{"compound": "clean β-Si₃N₄(0001) surface", "system": "N atom (in C10H29N5Ta; bonded to 2 C and Ta; N-C 1.45 to 1.46 Å, N-Ta 2.06 Å; one of 2 alike) of reacted Ta(NMe2)5 (split into C8H23N4Ta (on N and Si), H (on N) and C2H6N (on Si)), areal coverage of 0.67 per square nanometer", "method": "r2SCAN ΔSCF on r2SCAN+rVV10 geometries", "remark": "its lab check passed, but had no case like this; the surface is metastable, as it has a lower form; other products may be lower", "core-level N 1s binding energy (from the vacuum level of the adsorbate-free surface, calibrated to one measured line) [eV]": 403.93, "core-level N 1s binding-energy shift (relative to the substrate's own line) [eV]": 1.29, "initial-state part of the N 1s shift (relative to the substrate's own line) [eV]": 1.45, "final-state (screening) part of the N 1s shift (relative to the substrate's own line) [eV]": -0.16}